Computed values

## amorphous oxide with a metal composition of In:Ga:Zn = 1:2:1, O atom (bonded to 2 In and 1 Ga; 3.62 Å from the defect) at an O vacancy holding one H (charge +1; as H on metal; the missing O was bonded to 2 In and 1 Ga; nearest metals In at 2.0 Å, In at 2.1 Å, Ga at 3.0 Å, In at 3.3 Å and Zn at 3.3 Å)
DFT-r2SCAN results
remark: not checked against measurements; a learned potential made the glass; without the cell's charged background, about 0.2 eV higher per unit of positive charge; with the core hole its sign may differ
O 1s binding energy shift without final-state effects, relative to the O average in the defect-free film: 0.40 eV
O 1s binding energy shift in the initial-state approximation, relative to the same atom without the defect: -0.08 eV

## amorphous oxide with a metal composition of In:Ga:Zn = 2:1:1, Zn atom (bonded to 4 O; 3.84 Å from the defect) at an O vacancy (charge 0; the missing O was bonded to 2 In and 2 Zn; nearest metals In at 1.3 Å, In at 1.8 Å, Zn at 2.3 Å, Zn at 2.7 Å and Ga at 3.5 Å)
LAK on r2SCAN geometries results
remark: such values missed their lab check; a learned potential made the glass; includes a lasting rearrangement of the glass; the sign means little, as η is near 1
electric quadrupole interaction constant C_Q(⁶⁷Zn): 16.9 MHz

## short-circuited metal-ferroelectric-metal stack of orthorhombic Pca2_1 HfO2(001) with SrO-terminated SrVO3(001) on both sides, 8 cation planes thick, cubic perovskite SrVO3 strained to fit the film, abrupt single-domain model, polarization counted from cubic fluorite
r2SCAN+rVV10 results
remark: not checked against measurements; the electrode is strained by up to 7.2%
polarization along the film normal for the mid-film structure at zero electric field, with respect to cubic fluorite: 62.4 μC cm⁻²
through-thickness strain in the middle of the film relative to bulk strained to the same in-plane lattice: -0.5 %

## homogeneous gas-phase silylation step Si(CH3)4 + Si2H6 → CH3Si(CH3)2SiH3 + SiH3CH3
r2SCAN-D4//ωB97X-D3(BJ) results
remark: not checked against measurements
298 K activation enthalpy for the singlet channel measured from the separated-reactant asymptote: 335.9 kJ mol⁻¹

## surface step CHCH(O)CHC* + O* → CCHCH(C)O* + OH* on the (111) face of iridium
RPBE//rev-vdW-DF2 results
remark: a much lower path may exist
barrier height from the separately adsorbed reactants: 1.45 eV

## AlAs (aluminum arsenide), Al_As center, minimum-energy configuration at every charge state
DFT-HSE06 results
remark: not checked against measurements
change in defect formation energy at -1.5% volumetric strain under hydrostatic deformation, charge state +1, Fermi level at the VBM: 77 meV
change in defect formation energy at +1.5% volumetric strain under hydrostatic deformation, charge state +1, Fermi level at the VBM: -76 meV
formation energy shift for q = +1 at EF = EV under -2% in-plane biaxial strain on (001), energetically preferred orientation: 163 meV
formation energy shift for q = +1 at EF = EV under +2% in-plane biaxial strain on (001), energetically preferred orientation: 3 meV
formation enthalpy change of the defect in charge state +1 with uniaxial loading along [110] to -1% strain, preferred orientation, Fermi energy at the valence-band edge: 85 meV
formation enthalpy change of the defect in charge state +1 with uniaxial loading along [110] to +1% strain, preferred orientation, Fermi energy at the valence-band edge: 2 meV

## free-standing β-Ga2O3 (010) slab (C2/m phase) with 10 cation layers, indices for (a, b, c) = (12.2, 3.0, 5.8) Å, 4 H2O(ads) per 69 Å² on each side
r2SCAN+rVV10 results
remark: not checked against measurements
interlayer spacing between cation layers 1 and 2 (numbered from the surface, averaged over both faces): 1.498 Å
interlayer spacing between cation layers 2 and 3 (numbered from the surface, averaged over both faces): 1.526 Å
interlayer spacing between cation layers 3 and 4 (numbered from the surface, averaged over both faces): 1.527 Å
interlayer spacing between cation layers 4 and 5 (numbered from the surface, averaged over both faces): 1.514 Å
interlayer spacing between cation layers 5 and 6 (numbered from the surface, averaged over both faces): 1.526 Å

## aqueous conversion of [Cu(C2H8N2)(H2O)]⁺ (distorted trigonal planar, singlet, ligand bound by 2 amine N) to [Cu(C2H8N2)(H2O)2]⁺ (T-shaped, singlet, ligand bound by 1 amine N), balanced by liquid water; ligand, in any protonation state: ethylenediamine
PBE0-D3(BJ)/SMD//B3LYP-D4 with no outer waters results
remark: not checked against measurements
standard Gibbs energy change at 25 °C: 23.3 kJ mol⁻¹

## O vacancy at the 180° domain wall on (010) in polar orthorhombic (Pca2₁) HfO2, with the tetragonal pattern reversed and the polar layers in register, which is locally Pbca, charge +2, defect at (0.25, 0.25, 0.25) of the non-polar parent's cell, 4-fold O site, one defect per 53 Å² of wall, wall moving with oxygen staying in its cation tetrahedron
r2SCAN on r2SCAN+rVV10 geometries results
remark: not checked against measurements
clean-wall barrier for an equal wall area: 2.063 eV

## the gas-phase dissociative electron attachment e⁻ + Ge(vinyl)3 → Ge(vinyl)2⁻ + C2H3
r2SCAN-D4//ωB97X-D3(BJ) results
remark: not checked against measurements
Eth (thermochemical, 0 K): 1.11 eV

## MoF6 on W(110) precovered with 0.5 ML O in threefold hollow sites, (2×1) cell, coverage 0.88 × 10¹⁴ cm⁻², molecular state
r2SCAN+rVV10 results
remark: not checked against measurements; at best metastable, as a reacted form is lower in r2SCAN+rVV10
binding energy to the surface (negative if bound): -1.83 eV

## diffusion of the pair of substitutional Cl and a vacancy on Ni sites along the Σ3 (111)[1-10] symmetric tilt grain boundary in CsCl-type NiAl
DFT-PBEsol results
remark: not checked against measurements; a lower path may exist
activation energy for migration along [1-10]: 2.57 eV
activation energy for migration along [11-2]: 2.57 eV
excess migration barrier over bulk for the easiest direction: -0.23 eV
migration barrier in the easiest direction minus the bulk's, plus the segregation energy: -2.41 eV

## the reaction CH3CNHCH3* → CH3CNHCH2* + H* on Ni-terminated δ-Ni2Si(100) (axes b < a < c)
rev-vdW-DF2 results
remark: this method missed its lab check
forward barrier Ea,fwd, referenced to the adsorbed reactant: 0.71 eV

## a free-standing (-111) film of 5 cation layers cut from monoclinic (P21/c) ZrO2, with 4 H2O taken up on each face per 44 Å² cell
one-shot HSE06 on r2SCAN+rVV10 orbitals and geometries results
remark: this method missed its lab check; some molecules are loosely bound and turn easily; sensitive to the arrangement of H; the k-mesh can miss a band edge
ionisation energy I from bulk Ev (mean of top and bottom faces): 6.29 eV

## intermediate in the aqueous cleavage of the Si-Si bond of Si(SiH3)(SnH3)(OH)-SiH3 (a cluster model of SiGeSn) by HF2⁻, 3 further explicit waters, etchant at 1 mol/L, associative path; at this point: adduct
B3LYP-D4/C-PCM results
Si–Si(leaving group) distance: 2.340 Å
silicon–fluorine distance in the new bond: 1.713 Å
entering group–reaction centre–leaving group bond angle: 101 deg

## 4H-silicon carbide, interstitial Na (Na_i) diffusion, path: the lowest for long-range travel within one plane, charge +1
DFT-r2SCAN results
remark: not checked against measurements
migration energy Em at ΔV/V0 = -1.5% (hydrostatic): 2.896 eV
migration energy Em at ΔV/V0 = +1.5% (hydrostatic): 2.756 eV
migration energy at -2% biaxial strain in the (001) plane: 2.575 eV
migration energy at +2% biaxial strain in the (001) plane: 3.014 eV
activation energy for migration in the most favorable orientation, uniaxially stressed along [100] to -1% strain: 2.767 eV
activation energy for migration in the most favorable orientation, uniaxially stressed along [100] to +1% strain: 2.853 eV